| formula | case | functional | remark | TS energy shift, covered minus clean surface, gas-referenced [eV] |
|---|---|---|---|---|
| the reaction H2* → 2 H* on Mo(110) precovered with 1.1 PhEt per nm² | 1.75 nm² cell, PhEt: ethylbenzene | rev-vdW-DF2 | this method missed its lab check on clean surfaces' barriers; the clean surface's cell may differ in width | 0.00 |
| N$_{2}$H$_{4}$* → 2 NH$_{2}$* on Cp-precovered Ru(0001) (1.3 Cp/nm²) | slab cell with a surface area of 1.59 nm² | rev-vdW-DF2 | this method missed its lab check on clean surfaces' barriers; the clean surface's cell may differ in width | 0.29 |